DFT results

* MgCu2SiSSe3 (P1), P1 order with 50% unlike pairs: SevenNet-l3i5 (machine-learned potential) transverse sound velocity vt of the polycrystalline aggregate 2.272 km s⁻¹, Debye temperature from elastic constants 272.6 K
* SnPtS4 (P2/c): PET-OMat-S (machine-learned potential) transverse sound velocity vt of the polycrystalline aggregate 2.256 km s⁻¹, Debye temperature from elastic constants 262.3 K